Calculations on a dilute Ni solute in Zr2AlC MAX phase (P63/mmc) with r2SCAN meta-GGA yield a change of volume by one atom of Ni of -4.2 Å³.
With r2SCAN meta-GGA, we obtain for a single nickel impurity atom in ordered Co3Ge0.5Si0.5 (P4/mmm, No. 123) a change of volume by one atom of Ni of 1.2 Å³.